Calculated properties

We ran r²SCAN on SnCuIr2 (Fm-3m, cubic) and found that its ωp is 5.76 eV, its √⟨v_F²⟩ is 7.83 ×10⁵ m/s and its ρ0 × λ is 12.1 ×10⁻¹⁶ Ω m².
When NiCrTeO6 (P-31c) is calculated with HSE, the theoretical Eg is 1.55 eV.
When RhMnP (Pnma, orthorhombic) is calculated with r²SCAN, the electric field gradient Vzz at Mn is -2.09 ×10²¹ V/m², the quadrupole asymmetry parameter for manganese is 0.09, the magnitude of CQ(Mn) is 16.7 MHz, the maximum manganese nuclear quadrupole resonance (NQR) frequency is 4.99 MHz, the electric field gradient Vzz at Rh is -0.50 ×10²¹ V/m² and the quadrupole asymmetry parameter for rhodium is 0.56.
When IrNi3Fe2 (P21/m, monoclinic) is calculated with r²SCAN, the theoretical energy gap including spin-orbit interaction is 0.00 eV.
We ran r²SCAN on Ag5Ga2Al2 (C2/m) and found that its C_abs/V of a small sphere in water (400–700 nm) is 9.4 μm²/μm³ and its C_abs/V of a small sphere in water (700–1350 nm) is 2.6 μm²/μm³.
When GeTeSe (C2/m, monoclinic) is calculated with r2SCAN+rVV10, the DOS at EF is 0.46 per eV per atom.
When CaYbCN2Br2 (Cm, monoclinic) is calculated with r²SCAN, the electron effective mass m* is 1.40 m_e.
We ran r²SCAN on ZrScCa2O6 (P21/c, monoclinic) (remark: metallic, and in good metals electrons carry most of the heat) and found that its Pugh's ductility index (B/G) is 2.48, its longitudinal elastic wave velocity (vl) is 7.44 km/s, its S-wave velocity VS is 3.81 km/s, its Debye-averaged speed of sound is 4.27 km/s, its Debye temperature TD is 543 K and its κL,min is 1.5 W/m-K.
We ran r2SCAN+U on NbCrCa2O6 (P21/c, monoclinic) and found that its Pugh's ductility index (B/G) is 1.76, its longitudinal elastic wave velocity (vl) is 8.31 km/s, its S-wave velocity VS is 4.72 km/s, its Debye-averaged speed of sound is 5.25 km/s, its Debye temperature TD is 693 K and its κL,min is 1.9 W/m-K.
When Sr2Fe(BO3)2 (C2/m) is calculated with r2SCAN+U, the E_f is -2.82 eV per atom.
When CsLiSeO3·2H2O (Cm, monoclinic) is calculated with r2SCAN with spin–orbit coupling, the magnitude of the valence-band spin splitting is 0.00 meV, the spin splitting of the conduction band is 1 meV and the spin-splitting coefficient α for conduction electrons is 0.09 eV Å.
When VTiO3 (R-3, rhombohedral) is calculated with r2SCAN+U, the bulk modulus B is 190 GPa.
We ran r2SCAN+U on MoRbF6 (Immm, orthorhombic) and found that its number of 4p electrons per rubidium atom in filled states is 6.0, its occupied Rb 4p band center relative to the valence band maximum is -8.89 eV, its number of 4d electrons per molybdenum atom in filled states is 3.1, its occupied Mo 4d band center relative to the valence band maximum is -5.45 eV, its number of 2p electrons per fluorine atom in filled states is 5.5 and its occupied F 2p band center relative to the valence band maximum is -4.26 eV.
When Ga2MnSe4 (P-42m, tetragonal) is calculated with r2SCAN+rVV10, the effective hole mass parallel to the ab plane is 0.61 m_e and the effective hole mass along the crystallographic c axis is 1.7 m_e.
We ran HSE on Cr2LiAsO6 (R3, rhombohedral) and found that its largest sphere-integrated Cr moment magnitude is 2.51 Bohr magnetons.
We ran HSE on AuSb4 (P21/c, monoclinic) and found that its theoretical energy gap including spin-orbit interaction is 0.00 eV.